Computed values

According to r²SCAN+rVV10, BiKRb2 in P6_3/mmc has an n-type DOS effective mass of 0.11 m_e, an effective density of states in the conduction band at room temperature of 9.7e+17 cm^-3, an energy distance from the lowest conduction band to the next of 1.99 eV, a hole effective mass m_h* of 3.0 m_e, a density of states effective mass of holes of 8.9 m_e and a valence band effective density of states N_v at room temperature of 6.6e+20 cm^-3.
At the DFT (r2SCAN) level, YMg2Au8 in C2/m shows an imaginary part of the interband dielectric function at 3 eV of 8.0 and an imaginary part of the interband dielectric function at 5 eV of 5.6.